Calculations on Li3Al2 (R-3m) (+1% biaxial strain in the (0001) plane ({111} of the parent cubic lattice)) with r²SCAN+rVV10 yield a D(E) averaged from about 0.4 eV below to about 0.4 eV above E_F of 0.180 states/eV per atom.
Measurements on MgSiO3 (enstatite, Pbca) find a band gap of 8.8 eV (300 K, normal-incidence specular reflectance). With HSE06@PBE, we obtain for magnesium metasilicate (C2/m) a theoretical maximum bandgap in the neighbourhood of the Fermi energy of 6.514 eV and a theoretical gap between the highest occupied and lowest unoccupied levels of 6.514 eV.